Calculated properties

According to LDA+U, the (100) face of zirconium titanate (I$\bar{4}$m2) (7.8 Å film) has a VBM depth below vacuum of 6.90 eV.